Calculated properties

a-Al2O3 with F coverage of 7.2 nm⁻², surface Al atom (bonded to 4 O; 2.9 Å below the surface's top heavy atom; one of 2 alike) by r2SCAN+rVV10 (remark: one small patch, and a learned potential made the glass; the surface is metastable, as it has a lower form) => shortest bond length Al-O 1.73 Å, longest bond length Al-O 1.80 Å